Calculated properties

[DFT (PBEsol)] SrGa4Ge3 [P4/mmm]: cell volume per atom = 21 Å^3/atom
[DFT (PBEsol)] Sn3Bi2Se6 [P-31m] (remark: doubtful: the cell's symmetry or starting geometry may have kept it from a lower structure): density of electronic states g(E) within roughly 0.4 eV on either side of the Fermi level = 0.150 states/eV per atom
[SOGGA] IrPt2Al4 [C2/m]: density of electronic states g(E) within roughly 0.2 eV on either side of the Fermi level = 0.332 states/eV per atom
[HSE06+BSE] C2H5N3O3 [Cc], at 3 GPa: E_b (lowest direct exciton) = 2.087 eV, lowest optically allowed excitonic transition energy = 3.708 eV